Compound  System  Theory  Remark  dTS(Nb-Br), breaking bond [Å]  Imaginary frequency of the transition state (magnitude, rigid slab) [cm^-1]  net QTAIM charge on the adsorbate in the transition state [e]  Zero-point vibrational energy correction to the forward reaction barrier [eV]
surface reaction NbBr5_ad → NbBr4_ad + Br_ad on Si-terminated NbSi2(10-12) in the presence of 7.8 coadsorbed Cl per nm²  surface cell area 1.53 nm²  rev-vdW-DF2  the layer has a lower arrangement that the search missed; the surface itself rearranges; the layer rearranges into a higher form than its reference, and a lower one may exist  3.86  13  -0.33  -0.01